Task: estimate the r2SCAN meta-GGA result for Li₃Ce₂PuS₆ [C2/m].
Answer: valence band effective density of states N_v at 300 K 1.3e+21 per cm³, VB1–VB2 splitting in the spin channel of the VBM 0.00 eV and energy spacing ΔE between the α- and β-spin valence-band tops 2.02 eV

Q: What does r²SCAN+rVV10 give for CmPoBr [P4/nmm]?
A: The valence band effective density of states N_v at 300 K is 1.6e+19 per cm³, the VB1–VB2 splitting in the spin channel of the VBM is 0.00 eV and the energy spacing ΔE between the α- and β-spin valence-band tops is 0.34 eV.

Task: estimate the r²SCAN+U result for W4O4(PO4)5 [Cc].
Answer: valence band effective density of states N_v at 300 K 1.1e+21 per cm³, VB1–VB2 splitting in the spin channel of the VBM 0.00 eV and energy spacing ΔE between the α- and β-spin valence-band tops 1.92 eV

Q: What does r²SCAN+U+rVV10 give for KMoH₂Br₈ [P-1]?
A: The valence band effective density of states N_v at 300 K is 5.1e+19 per cm³, the VB1–VB2 splitting in the spin channel of the VBM is 0.00 eV and the energy spacing ΔE between the α- and β-spin valence-band tops is 0.12 eV.

Task: estimate the r2SCAN meta-GGA result for Na₃Np₃HfS₈ [R-3m].
Answer: valence band effective density of states N_v at 300 K 1.1e+20 per cm³, VB1–VB2 splitting in the spin channel of the VBM 0.00 eV and energy spacing ΔE between the α- and β-spin valence-band tops 2.09 eV

Task: estimate the r2SCAN meta-GGA result for TlPuVO₆ [C2].
Answer: valence band effective density of states N_v at 300 K 9.2e+20 per cm³, VB1–VB2 splitting in the spin channel of the VBM 0.12 eV and energy spacing ΔE between the α- and β-spin valence-band tops 0.14 eV

Task: estimate the r²SCAN+U result for BaVF₆ [C2/m].
Answer: valence band effective density of states N_v at 300 K 5.4e+20 per cm³, VB1–VB2 splitting in the spin channel of the VBM 2.32 eV and energy spacing ΔE between the α- and β-spin valence-band tops 2.40 eV

Task: estimate the r²SCAN+U result for TlV(SO4)2 [R-3].
Answer: valence band effective density of states N_v at 300 K 5.9e+20 per cm³, VB1–VB2 splitting in the spin channel of the VBM 0.10 eV and energy spacing ΔE between the α- and β-spin valence-band tops 1.12 eV

Q: What does r²SCAN+U+rVV10 give for RbMnSeCl₆ [P1]?
A: The valence band effective density of states N_v at 300 K is 3.9e+20 per cm³, the VB1–VB2 splitting in the spin channel of the VBM is 1.05 eV and the energy spacing ΔE between the α- and β-spin valence-band tops is 0.10 eV.

Q: What does r2SCAN meta-GGA give for MnGa₂PuO₈ [Cmmm]?
A: The valence band effective density of states N_v at 300 K is 5.4e+19 per cm³, the VB1–VB2 splitting in the spin channel of the VBM is 0.16 eV and the energy spacing ΔE between the α- and β-spin valence-band tops is 0.45 eV.

Q: What does r2SCAN meta-GGA give for Sr₃Y₂PuN₆ [C2/m]?
A: The valence band effective density of states N_v at 300 K is 2.9e+19 per cm³, the VB1–VB2 splitting in the spin channel of the VBM is 0.71 eV and the energy spacing ΔE between the α- and β-spin valence-band tops is 0.95 eV.

Task: estimate the r2SCAN meta-GGA result for Mn4Si7 [P-4c2].
Answer: valence band effective density of states N_v at 300 K 2.9e+20 per cm³, VB1–VB2 splitting in the spin channel of the VBM 0.00 eV and energy spacing ΔE between the α- and β-spin valence-band tops 0.00 eV